First-principles data

r2SCAN meta-GGA gives Mg3 Mo1 P4 in Pmn2_1, #31 (+0.5% [100] uniaxial strain) a ΔE vs. the undeformed cell of 0.079 meV atom⁻¹ and a uniaxial stress (+ tensile, − compressive) of 0.220 GPa.

r2SCAN meta-GGA predicts that Ga3AlPAs3 in Amm2 has a volume of 22.1 Å³ per atom.

r2SCAN meta-GGA predicts that Cu2 Mo1 Ni1 in P4/mmm, #123 (lattice parameters set to MoRu2Ni values) has an electronic DOS in a window of about ±0.2 eV centered on the Fermi energy of 0.559 states/eV per atom, a Fermi-surface average of v_F of 3.106 10⁵ m/s, a spin polarization P close to the Fermi level of -43.47 % and a largest atomic spin magnetic moment of 1.575 Bohr magnetons.

TPSS gives ordered Cd0.5Hg0.5Te in P-4m2, #115 (remark: doubtful: it includes the strain energy of another functional's geometry) a CdTe–HgTe mixing energy (F-43m endmembers as reference) of 5.036 meV atom⁻¹.

PET-OMat-S (machine-learned potential) gives Ag2 H6 Sn1 in Fm-3m, #225 (remark: without LO-TO splitting) a highest phonon wavenumber at q = 0 (without LO–TO splitting) of 1361 cm^-1.

r2SCAN meta-GGA gives Ni1 Pd5 V2 in I4/mmm, #139 (remark: doubtful; without LO-TO splitting) a highest phonon wavenumber at q = 0 (without LO–TO splitting) of 257 cm^-1.

DFT-LDA gives Li1 O1 in P4_2/mnm, #136 an ε_s of 5.8.

DFT (PBEsol) gives Cu1 Ge2 Mn1 Y1 in I-4m2, #119 (+0.75% [110] uniaxial strain) a wavenumber of the lowest-lying optical phonon at the Brillouin zone centre (negative if imaginary) of 103.9 cm^-1.

r2SCAN meta-GGA predicts that Cd1 Ga4 Sb4 Se1 in R3m, #160 has a wavenumber of the lowest-lying optical phonon at the Brillouin zone centre (negative if imaginary) of 30.43 cm^-1.

r2SCAN+SOC gives Ba1 S3 Zr1 in Cmmm, #65 a volume of 25.6 Å³ per atom.

DFT (PBEsol) gives SrZrO2Te in P4mm (remark: doubtful) a hole conductivity effective mass (directional harmonic mean) of 0.798 m0.

DFT (PBEsol) gives Lu1 N4 Zr3 in Pm-3m, #221 a ν_H of 0.224, a longitudinal sound speed in the polycrystalline material of 7.400 km s⁻¹, a polycrystalline transverse sound velocity of 4.413 km s⁻¹ and a Θ_D (elastic) of 634.6 K.

HSE06 hybrid DFT gives Cr1 Ta4 in R-3m, #166 an enthalpy of formation of 0.23 eV per atom.

HSEsol predicts that Cu5 Mo1 in Cmmm, #65 (lattice parameters set to MoNi5 values) has an electronic DOS in a window of about ±0.2 eV centered on the Fermi energy of 0.473 states/eV per atom.

PET-OMAD-S (machine-learned potential) gives Cu1 Mg1 Zn1 in I4mm, #107 a wavenumber of the lowest-lying optical phonon at the Brillouin zone centre (negative if imaginary) of 156.7 cm^-1.

revTPSS gives Al2 Cu1 Sc1 in P4/mmm, #123 an enthalpy of formation of -0.35 eV per atom.

MACE-MPA-0 (machine-learned potential) predicts that Na2TiTeO6 in R-3 has a bulk modulus K of 138 GPa.

DFT (PBEsol) predicts that Ge2 Ru3 Sc3 Si1 in P-62m, #189 has a bulk modulus K of 165 GPa.

HSE06 hybrid DFT predicts that Os1 V4 W1 in Cmmm, #65 has an enthalpy of formation of -0.35 eV per atom.

HSE06 hybrid DFT gives Au1 Pd2 Zn1 in P4/mmm, #123 (remark: doubtful: it relaxed to a cell whose proportions differ from the given one's by over 8%; without LO-TO splitting) a highest phonon wavenumber at q = 0 (without LO–TO splitting) of 204 cm^-1.

HSE06 hybrid DFT predicts that Fe1 Rh2 Ta1 in P4/mmm, #123 has a net magnetization of 0.71 Bohr magnetons per atom.

DFT (PBEsol) predicts that In2Al3N5 in R3m (-1% biaxial strain in the (0001) plane) (remark: doubtful) has an ε_s of 10.4.

r2SCAN+D3(BJ) predicts that Sn3PtS6Se2 in P3m1 (+2.4% uniaxial strain along [11-20]) (remark: without LO-TO splitting) has a highest phonon wavenumber at q = 0 (without LO–TO splitting) of 353 cm^-1.

WC gives N1 Ti2 Zn1 in Cmcm, #63 an electronic DOS in a window of about ±0.4 eV centered on the Fermi energy of 0.546 states/eV per atom.

PET-OMat-S (machine-learned potential) gives ordered In0.8Ga0.2P0.4Sb0.6 in R3m, #160 a volume of 31.1 Å³ per atom.

evGW0@PBEsol gives As1 Rh1 S1 in P2_13, #198 a calculated bandgap energy of 1.87 eV. As measured, As1 Rh1 S1 (phase not stated) has a band gap of 1.2 eV.

rVV10 gives Cl6 N1 S2 Sb1 in Immm, #71 (P = 1 GPa) a calculated bandgap energy of 0.83 eV.

DFT (PBEsol) gives Cl4 Hg1 Na2 in Cmmm, #65 a Θ_D (elastic) of 178.7 K.

PET-OMat-S (machine-learned potential) gives Cu1 Ni1 O2 in C2/m, #12 a wavenumber of the lowest-lying optical phonon at the Brillouin zone centre (negative if imaginary) of 143.2 cm^-1.

HSE06 hybrid DFT predicts that B1 C2 Ta6 Zr3 in C2/m, #12 has an enthalpy of formation of -0.45 eV per atom.

r2SCAN meta-GGA predicts that K2 Na1 O8 Ta1 in I-42m, #121 has a D_calc of 4.072 g cm⁻³, a mean nearest-neighbour distance of 1.817 Å, a unit cell dimension a of 6.680 Å, a cell length c of 7.498 Å and an average Ta-site bond length (8 nearest neighbors) of 2.029 Å.

SevenNet-0 (machine-learned potential) gives Pb2CGe in Fmm2 an enthalpy of formation of 0.66 eV per atom.